| Formula | Space group | Theory | First-neighbor distance r(V–F) [Å] | First-neighbor distance r(Pb–F) [Å] | First-neighbor distance r(Cs–F) [Å] |
|---|---|---|---|---|---|
| Cs$_2$F$_{12}$PbV$_3$ | No. 12 | r²SCAN+U | 1.92 | 2.41 | 3.04 |